{"compound": "Sn2SiN4", "space_group": "No. 11", "method": "DFT (r2SCAN)", "volume per atom [Å³ per atom]": 14}
{"compound": "Ti5Pt", "space_group": "Cmmm", "method": "MACE-MPA-0 (machine-learned potential)", "lowest zone-center optical phonon frequency (negative if imaginary) [1/cm]": 84.97}
{"compound": "CdTiTeO6", "space_group": "No. 149", "method": "mTASK", "calculated direct band gap [eV]": 4.111}
{"compound": "ScNiF6", "space_group": "R-3", "system": "at 1.5 GPa", "method": "PET-OMat-S (machine-learned potential)", "volume per atom [Å³ per atom]": 13}
{"compound": "Al2SiTe", "space_group": "No. 122", "system": "shear strain of +0.75% between the [001] and [100] directions", "method": "rSCAN", "elastic strain energy [meV atom⁻¹]": 0.195, "σ_shear [GPa]": 0.314}
{"compound": "TiNbAu", "space_group": "No. 129", "method": "optB86b-vdW", "volume per atom [Å³ per atom]": 17}
{"compound": "ordered Cd0.75Zn0.25Se0.75Te0.25", "space_group": "No. 8", "system": "external pressure of 3 GPa", "method": "r2SCAN0", "volume per atom [Å³ per atom]": 27}
{"compound": "In2AlBP4", "space_group": "No. 38", "method": "TPSSh", "calculated direct band gap [eV]": 0.894}